Calculated properties

[r²SCAN] 4H-SiC, substitutional palladium on the carbon site, 4H, hexagonal carbon site, neutral charge state: distance of the palladium atom from its nominal lattice position = 0.48 Å